DFT results

With DD-RSH-CAM, we obtain for monoclinic C₃H₄O₂N₂ [C2/c] a calculated bandgap difference (lowest direct − fundamental, DD-RSH-CAM) of 0.00 eV.
Calculations on monoclinic Ag₂CdSnSe₂S₂ [C2] with DD-RSH-CAM with spin-orbit coupling yield a calculated bandgap difference (lowest direct − fundamental, DD-RSH-CAM) of 0.00 eV.
With DD-RSH-CAM with spin-orbit coupling, we obtain for wakefieldite (yttrium orthovanadate) a calculated bandgap difference (lowest direct − fundamental, DD-RSH-CAM) of 0.00 eV.
Calculations on monoclinic AgCdInSe₃ [Cm] with DD-RSH-CAM with spin-orbit coupling yield a calculated bandgap difference (lowest direct − fundamental, DD-RSH-CAM) of 0.00 eV.
Calculations on pyrochlore-type scandium disilicate with DD-RSH-CAM yield a calculated bandgap difference (lowest direct − fundamental, DD-RSH-CAM) of 0.11 eV.
Calculations on tetragonal InSbS₄ [I4̄] with DD-RSH-CAM with spin-orbit coupling yield a calculated bandgap difference (lowest direct − fundamental, DD-RSH-CAM) of 0.00 eV.
With DD-RSH-CAM with spin-orbit coupling, we obtain for trigonal CdZn₃O₄ [P3m1] a calculated bandgap difference (lowest direct − fundamental, DD-RSH-CAM) of 0.00 eV.
Calculations on tetragonal zinc aluminum telluride [I4̄] with DD-RSH-CAM with spin-orbit coupling yield a calculated bandgap difference (lowest direct − fundamental, DD-RSH-CAM) of 0.18 eV.
Calculations on monoclinic Zn₃Ta₂O₈ [C2/c] with DD-RSH-CAM with spin-orbit coupling yield a calculated bandgap difference (lowest direct − fundamental, DD-RSH-CAM) of 0.00 eV.
Calculations on dolomite-type MgSn(BO₃)₂ with DD-RSH-CAM with spin-orbit coupling yield a calculated bandgap difference (lowest direct − fundamental, DD-RSH-CAM) of 0.10 eV.
With DD-RSH-CAM with spin-orbit coupling, we obtain for strontium pyroantimonate weberite a calculated bandgap difference (lowest direct − fundamental, DD-RSH-CAM) of 0.33 eV.
Calculations on tetragonal Cd₅OS₄ [I4̄m2] with DD-RSH-CAM with spin-orbit coupling yield a calculated bandgap difference (lowest direct − fundamental, DD-RSH-CAM) of 0.00 eV.
Calculations on NaGaP [C2/m] with DD-RSH-CAM with spin-orbit coupling yield a calculated bandgap difference (lowest direct − fundamental, DD-RSH-CAM) of 0.01 eV.
Calculations on rhombohedral ZnGaSbTe [R3m] with DD-RSH-CAM with spin-orbit coupling yield a calculated bandgap difference (lowest direct − fundamental, DD-RSH-CAM) of 0.00 eV.
With DD-RSH-CAM, we obtain for CNS2F5 [P-1] a calculated bandgap difference (lowest direct − fundamental, DD-RSH-CAM) of 0.08 eV.
With DD-RSH-CAM with spin-orbit coupling, we obtain for cubic HgCd₃Te₄ [P4̄3m] a calculated bandgap difference (lowest direct − fundamental, DD-RSH-CAM) of 0.00 eV.